Calculated properties

gaseous PH2(NEtMe) (name: (ethylmethylamino)phosphine) was studied in binary-encounter-Bethe (BEB) theory on Hartree-Fock orbitals with an ωB97M-V threshold (remark: not checked against measurements), where its Maxwellian EII rate coefficient at kT_e = 2 eV equals 5e-16 m³/s, its Maxwellian EII rate coefficient at kT_e = 3 eV equals 3.4e-15 m³/s, its Maxwellian EII rate coefficient at kT_e = 5 eV equals 2e-14 m³/s and its Maxwellian EII rate coefficient at kT_e = 10 eV equals 1e-13 m³/s.

An H atom (neighbours Zn at 1.71 Å (which has 4 O), Ga at 1.91 Å (5 O); nearest O at 2.35 and 2.36 Å) with the most spin in its sphere at interstitial H (charge 0; as H on metal; nearest metals Zn at 1.7 Å, Ga at 1.9 Å, Ga at 2.6 Å, Zn at 2.8 Å and Ga at 3.4 Å) in amorphous Ga-Zn oxide (Ga:Zn = 2:1) was studied in LAK on r2SCAN geometries (remark: a learned potential made the glass; the structure isn't a minimum in HSE06; this form is never the stable one in HSE06), where its integrated s spin density within the atom's PAW sphere equals 0.229 electrons.

Within r²SCAN, wurtzite GaN with Dy on 8.33% of the cation sites (stress-free, one quasi-random Ga44Dy4N48 cell, lowest unconstrained path found for polarization reversal in 48 formula units) (remark: not checked against measurements) is found to have a transition-state energy for polarization switching, relative to the initial polar state of 95.9 meV per formula unit.

Within binary-encounter-Bethe (BEB) theory on Hartree-Fock orbitals with an ωB97M-V threshold, gaseous LaH3 (name: lanthanum trihydride) (remark: not checked against measurements; Hartree-Fock's electronic state may differ from DFT's) is found to have a maximum of the total ionization cross section σ_ion(E) for electron collisions of 8.28 Å² and an electron energy at the ionization cross section maximum of 52 eV.

A Zn atom (bonded to 4 O at 1.92 to 2.10 Å) in amorphous In-Zn oxide (In:Zn = 1:2) (defect-free, quenched sample 2) was studied in r2SCAN with semicore states (remark: such values missed their lab check; a learned potential made the glass), where its QCC C_Q for Zn-67 equals 26.0 MHz.

the isolated neutral H–Ga diatomic system (classical trajectories on the repulsive branch of the lowest potential curve found, H impinging on stationary Ga, laboratory impact energy) was studied in scalar-relativistic r2SCAN (remark: not checked against measurements), where its nuclear stopping cross section at 101 eV equals 2.29 eV Å², its nuclear stopping cross section at 304 eV equals 3.06 eV Å², its nuclear stopping cross section at 1014 eV equals 3.70 eV Å² and its nuclear stopping cross section at 3043 eV equals 3.44 eV Å².

Within r2SCAN-D4//PBE0-D3(BJ), the gas-phase reaction Nb(NEtMe)5 + NH3 → Nb(NH2)(NEtMe)4 + HNEtMe (remark: not checked against measurements; the barrier from the reactants' complex may be much higher) is found to have a ΔH‡ (298 K), one step, relative to separated reactants of 24.7 kJ/mol.

gaseous Y(OMe)3 (name: trimethoxoyttrium) was studied in ωB97M-V without VV10//ωB97X-D3(BJ), where its total dipole moment equals 0.01 D.

Intact adsorbed H2O2 on non-crystalline SiO2 carrying 4.1 OH per nm² of surface (areal coverage of 0.69 per square nanometer) was studied in r2SCAN on r2SCAN+rVV10 geometries (remark: one small patch, and a learned potential made the glass; the surface is metastable, as it has a lower form), where its adsorbate-induced vacuum level shift relative to the adsorbate-free surface equals 0.23 eV.

Within ωB97M-V//ωB97X-D3(BJ), the gas-phase dissociative electron attachment e⁻ + MoO2(OH) → MoO(OH) + O⁻ (remark: not checked against measurements) is found to have a thermochemical threshold at 0 K of 4.68 eV.

Within transition-state theory on optB88-vdW//r2SCAN+rVV10, MoO2Cl2 adsorbed on a full inhibitor layer of 1,2,4-triazole (bound by triazole + OH* → C2H2N3* + H2O; 2.7 per nm²), less one molecule per cell, on amorphous Al2O3 with 7.2 OH per nm² (1.11 nm² cell, gas at 10 Pa) (remark: not checked against measurements; one patch of a glass that a learned potential made; the slab has a lower form; with estimated vibrations) is found to have a log10 of the equilibrium fractional coverage by the intact molecule at 400 °C, ignoring reactions of -1.9.

Within r2SCAN with semicore states, an O atom (bonded to 3 In and 1 Zn at 2.09 to 2.23 Å) in amorphous InGaZnO4 of low density (4.75 g/cm³) (defect-free, quenched sample 5) (remark: such values missed their lab check; a learned potential made the glass; the sign means little, as η is near 1) is found to have a C_Q(¹⁷O) of 1.89 MHz.

Sn substituting for Ga at an extrinsic stacking fault (ESF) on (111) in gallium monoarsenide (GaAs) [#216] (in the q = +1 charge state) was studied in r2SCAN (VASP), where its Bader charge of Sn at the site nearest the fault plane equals 0.8 e, its d_min(Sn–As) at the site closest to the fault plane equals 2.598 angstrom, its off-center displacement of Sn at the site closest to the fault plane equals 0.00 angstrom, its tin Bader net charge away from the fault (bulk-like site) equals 0.8 e, its distance from Sn to its nearest As neighbor in the bulk-like region far from the fault equals 2.599 angstrom and its off-center displacement of Sn far from the fault equals 0.00 angstrom.

An O atom (in CO; bonded to C) of reacted Co(CO)3(NO) (split into C2CoNO3 (on Al and Ru) and CO (on Ru)) on bare RuAl(110) (coverage 1.00 per nm²) was studied in PBEsol ΔSCF on r2SCAN+rVV10 geometries (remark: not checked against measurements; other products may be lower), where its O 1s binding energy shift relative to O bonded to C in gas-phase Co(CO)3(NO) (work function of the adsorbate-free surface added) equals -3.50 eV.

Within r2SCAN+rVV10, the reaction SiH3CH3(g) → SiH2CH3* + H* (dissociative adsorption) at neighbouring atoms of two dimers in one row (bare Ge and bare Ge) on 2×1-reconstructed clean Ge(001) (surface cell area 2.56 nm²) is found to have a transition-state interatomic distance of the Si–Ge bond made in the reaction of 2.80 angstrom, a transition-state interatomic distance of the H–Ge bond made in the reaction of 1.79 angstrom, a TS bond length of the Si–H bond that is cleaved of 1.74 angstrom and a lower limit of the transition-state imaginary frequency of 314 cm-1.

Within r2SCAN+rVV10, the reaction phenol → C6H5O* + H* (by C-H scission) on bare Mo(110) (1.12 nm² cell) is found to have a dTS(C–H) of the bond cleaved in the reaction of 1.66 angstrom and a TS imaginary frequency (lower bound) of 1141 cm-1.